First-principles data

HSE06 on r²SCAN geometries gives an O atom (neighbours Ga at 1.82 Å (which has 4 O), In at 2.04 Å (5 O), In at 2.26 Å (4 O); 3.21 Å from the defect) at an O vacancy (charge 0; the missing O was bonded to 2 In and 1 Ga; nearest metals In at 1.9 Å, In at 2.0 Å, Ga at 2.9 Å, Zn at 3.9 Å and Zn at 4.0 Å) in amorphous InGaZnO4 of low density (5.53 g/cm³) (remark: such values missed their lab check; a learned potential made the glass) a ¹⁷O quadrupole coupling constant (C_Q) of 4.59 MHz and a quadrupolar asymmetry parameter ηQ of 0.30.